Calculated properties

| formula | symmetry | system | theory | remark | result |
|---|---|---|---|---|---|
| Ba3Sc2Bi4 | C2/m | +0.75% equibiaxial strain in (100) | WC | doubtful | average electron effective mass 1.07 m_e |
| Ba3Sr2PbO6 | C2 | keeping the Ba3Sr2CaO6 lattice | BLYP+D3(BJ) | - | calculated VBM–CBM gap 2.46 eV |